{"compound": "wurtzite AlN(0001) film sandwiched between O-terminated IrO2(101) electrodes under short-circuit conditions", "system": "8 cation planes thick, rutile IrO2 strained to fit the film, single domain, polarized from bottom to top, with one N vacancy in the outermost layer at the top interface, one per 50 Å², neutral cell", "method": "RPBE on r²SCAN+rVV10 geometries", "remark": "not checked against measurements; an electrode reconstructed", "uncorrected E_form per vacancy with μ set by N2 at 0 K [eV]": 2.64}
{"compound": "short-circuited metal-insulator-metal stack (metal: W(110), insulator: wurtzite AlN(0001))", "system": "8 cation planes thick, bcc W strained to fit the film, abrupt single-domain model, polarized from bottom to top, with one N vacancy in the layer of cation plane 6 from the bottom, one per 42 Å², neutral cell", "method": "LDA on r²SCAN+rVV10 geometries", "remark": "not checked against measurements", "uncorrected E_form per vacancy with μ set by N2 at 0 K [eV]": 5.58}
{"compound": "short-circuited metal-insulator-metal stack (metal: Pt(111), insulator: wurtzite Al0.67Sc0.33N(0001))", "system": "8 cation planes thick, ordered alloy with zigzag chains of the rarer cation, fcc Pt strained to fit the film, abrupt single-domain model, polarized from bottom to top, with one N vacancy in the outermost layer at the top interface, one per 55 Å², neutral cell", "method": "spin-polarized r²SCAN+rVV10 on geometries relaxed without spin", "remark": "not checked against measurements", "uncorrected E_form per vacancy with μ set by N2 at 0 K [eV]": 2.15}
{"compound": "ferroelectric orthorhombic (Pca2_1) Hf0.5Zr0.5O2(111) sandwiched between short-circuited Ir(111) electrodes", "system": "6 cation planes thick, ordered alloy, fcc Ir strained to fit the film, abrupt single-domain model, polarization counted from cubic fluorite, polarized from bottom to top, with one O vacancy just under cation plane 3 from the bottom (by its place in the cubic fluorite), on a site that is threefold in the bulk, one per 45 Å², neutral cell", "method": "PBEsol on r²SCAN+rVV10 geometries", "remark": "not checked against measurements; includes a local reversal of the film's polarization", "uncorrected E_form per vacancy with μ set by O2 at 0 K [eV]": 5.46}